- PrPd5Zn2 in I4/mmm, (116) surface: PBEsol surface energy 1.43 J/m2